Simulation summary

* orthorhombic HfTi5Pd6 intermetallic [Cmmm]: DFT-r2SCAN total spin moment M_spin with spin–orbit coupling (SOC) 0.25 μB per formula unit
* tetragonal strontium iridium palladium germanide Sr2Ir3PdGe4 [P-4m2]: DFT-r2SCAN Sr 4d partial density of states at the Fermi level per eV per Sr atom 0.49, Ir 5d partial density of states at the Fermi level per eV per Ir atom 0.73, Pd 4d partial density of states at the Fermi level per eV per Pd atom 0.43, Ge 4s partial density of states at the Fermi level per eV per Ge atom 0.054, Ge 4p partial density of states at the Fermi level per eV per Ge atom 0.49
* lukechangite-(Ce) (Na3Ce2(CO3)4F): r2SCAN+U calculated E_gap 1.9 eV
* rhombohedral platinum silver boride Pt3AgB [R-3m]: DFT-r2SCAN Pt 5d electron count per atom (filled states) 9.0, centre of gravity of the occupied Pt 5d states with respect to the Fermi energy -3.41 eV, Ag 4d electron count per atom (filled states) 9.8, centre of gravity of the occupied Ag 4d states with respect to the Fermi energy -4.20 eV, B 2p electron count per atom (filled states) 2.4, centre of gravity of the occupied B 2p states with respect to the Fermi energy -5.49 eV
* tetragonal manganese hafnium tin oxide MnHfSnO6 [P4_2nm]: r2SCAN+U valence-band hole effective mass within the ab plane 1.8 mₑ, m*h,∥c 2.0 mₑ
* RbLiCaI4 [P21/m]: r2SCAN+rVV10 calculated E_gap 4.0 eV
* monoclinic SrIn2Sn3 intermetallic [C2/c]: DFT-r2SCAN ⟨q_Bader⟩(Sr) 1.32 e, ⟨q_Bader⟩(In) -0.12 e, ⟨q_Bader⟩(Sn) -0.36 e
* tetragonal TbCu4Al8 intermetallic [I4/mmm]: DFT-r2SCAN G 73.4 GPa, Young's modulus of elasticity 181 GPa, transverse contraction ratio 0.24, D_calc 5.37 g/cc, hydrostatic bulk modulus 114 GPa, universal anisotropy factor AU 0.03
* monoclinic protactinium uranium oxide PaUO5 [C2/c]: DFT-r2SCAN Pa 6d electron count per atom (filled states) 1.5, centre of gravity of the occupied Pa 6d states with respect to the top of the valence band -4.53 eV, Pa 5f electron count per atom (filled states) 1.5, centre of gravity of the occupied Pa 5f states with respect to the top of the valence band -3.27 eV, U 6d electron count per atom (filled states) 1.5, centre of gravity of the occupied U 6d states with respect to the top of the valence band -4.74 eV
* monoclinic platinum antimonide Pt5Sb2 [C2/c]: DFT-r2SCAN DOS(EF) (with SOC) 0.46 per eV per atom
* Sr2Pd5Cu2Sb [P4/mbm]: DFT-r2SCAN EFG Vzz (Sr) 3.43 ×10²¹ V/m², EFG asymmetry parameter η at the Sr site 0.60, magnitude of CQ(Sr) 25.3 MHz, highest nuclear quadrupole resonance frequency of strontium 4.08 MHz, EFG Vzz (Cu) -6.10 ×10²¹ V/m², EFG asymmetry parameter η at the Cu site 0.50
* K2CN4O5 [P21/c]: DFT-r2SCAN me* (DOS) 5.3 mₑ, electron effective density of states (Nc) at 300 K 3.1e+20 cm⁻³, energy separation between the two lowest conduction bands 0.00 eV, hole eff. mass 43 mₑ, effective hole mass for density of states calculations 20 mₑ, valence-band effective DOS at 300 K 2.2e+21 cm⁻³
* rhombohedral sodium cadmium plutonium oxide NaCd2PuO6 [R3]: DFT-HSE06 calculated smallest direct gap 3.00 eV
* Ca3Rh4Si4 [I-43m]: DFT-r2SCAN EFG Vzz (Ca) -6.69 ×10²¹ V/m², EFG asymmetry parameter η at the Ca site 0.00, magnitude of CQ(Ca) 6.60 MHz, highest nuclear quadrupole resonance frequency of calcium 1.41 MHz, EFG Vzz (Rh) -2.29 ×10²¹ V/m², EFG asymmetry parameter η at the Rh site 0.00
* FePt2Al4 [R-3m]: DFT-r2SCAN cell volume per atom 15 Å³/atom
* cubic V3W intermetallic [Fm-3m]: DFT-r2SCAN V 3d partial density of states at the Fermi level per eV per V atom 1.20, W 5d partial density of states at the Fermi level per eV per W atom 0.50